Simulation summary

r2SCAN meta-GGA predicts that BeP2 [P41212, #92] has a V/N of 16.4 Å³ per atom. r2SCAN+rVV10 gives KCdCl3 [Pnma, #62] a V/N of 25.1 Å³ per atom.